formula; symmetry; method; result
Ta₃Mn₂Fe; P4/mmm, no. 123; r²SCAN; "average Bader charge of Ta 0.77 e; average Bader charge of Mn -0.73 e; average Bader charge of Fe -0.86 e"
Sr2Zn3; Cmcm; r²SCAN; "Zn 3d PDOS per atom integrated over occupied states 10; occupied Zn 3d band centre relative to EF -7.34 eV"
CaZnCoF₆; P3̄1c, no. 163; r²SCAN+U shifted to the HSE06 gap; "n∞ 1.48; optical permittivity ε_opt 2.19; refractive index n (λ = 589 nm) 1.49; long-wavelength birefringence 0.020; Δn(589 nm) 0.021; constringence 82"
Y₃Ir₂Ga; P4/mmm, no. 123; r²SCAN; "imaginary part of the interband dielectric function at 0.5 eV 52; imaginary part of the interband dielectric function at 0.75 eV 43; imaginary part of the interband dielectric function at 1 eV 35; imaginary part of the interband dielectric function at 1.25 eV 35; imaginary part of the interband dielectric function at 1.5 eV 23; imaginary part of the interband dielectric function at 2 eV 12"
ScMgZr2; Pmm2; r²SCAN; Fermi-level density of states 0.79 per eV per atom
Ti₆ZnSb₂; P6̄2m, no. 189; r²SCAN; calculated electronic band gap Eg with SOC included 0.00 eV
La2NiInO6; P21/c; r²SCAN+U; C46 8.0 GPa
ScZn₅; P6/mmm, no. 191; r²SCAN; "imaginary part of the interband dielectric function at 3 eV 19; imaginary part of the interband dielectric function at 5 eV 6.5"
Sc₂CuSn₆; Cmmm, no. 65; r²SCAN; "unscreened Drude plasma frequency ħω_p 4.37 eV; minimum Drude plasma frequency over polarization directions 3.14 eV; energy of the lowest plasmon mode 14.09 eV; −Re(ε)/Im(ε) at a wavelength of 633 nm 0.31; solar energy absorption of an opaque layer 31 %; luminous transmittance T_lum for a 10 nm thin film 14 %"
Cs2BaNb2O7; C2/m; r²SCAN; "distance between the nearest niobium and oxygen atoms 1.84 Å; distance between the nearest barium and oxygen atoms 2.84 Å; distance between the nearest cesium and oxygen atoms 2.91 Å"
Ti₃NbRh₂; P4/mmm, no. 123; r²SCAN; "unscreened Drude plasma frequency ħω_p 4.17 eV; minimum Drude plasma frequency over polarization directions 2.53 eV; energy of the lowest plasmon mode 10.70 eV; −Re(ε)/Im(ε) at a wavelength of 633 nm 0.07; solar energy absorption of an opaque layer 38 %; luminous transmittance T_lum for a 10 nm thin film 23 %"
Sr₅Pd₂Ga; I4/mcm, no. 140; r²SCAN; "Drude plasma frequency 1.88 eV; Fermi velocity vF (rms) 3.79 ×10⁵ m/s; resistivity–mean free path product (ρλ) 55.2 ×10⁻¹⁶ Ω m²; smallest intraband plasma frequency 1.87 eV; largest principal value of ωp 1.91 eV; product of resistivity and electron mean free path along the most favourable axis 53.5 ×10⁻¹⁶ Ω m²"
Cs₂Tl₃Br₅; C2/m, no. 12; r²SCAN + SOC; "spin-orbit-induced spin splitting in the valence band 0.00 meV; α (VB spin splitting) 0.00 eV Å; SOC-induced conduction-band spin splitting 0.00 meV; linear spin-splitting coefficient of the conduction band 0.00 eV Å"
LaYNi₂B₂N₂; P4mm, no. 99; r²SCAN; "principal EFG component Vzz at the Ni site -0.94 ×10²¹ V/m²; EFG asymmetry parameter η at the Ni site 0.75; Ni quadrupolar coupling constant CQ (absolute value) 3.68 MHz; maximum nickel nuclear quadrupole resonance (NQR) frequency 2.00 MHz"
La6GeSe5; C2/m; r²SCAN+rVV10; "imaginary part of the interband dielectric function at 3 eV 4.6; imaginary part of the interband dielectric function at 5 eV 7.6"
U3Ta2NbC6; C2/m; r²SCAN; U spin moment magnitude (with SOC) 0.99 μB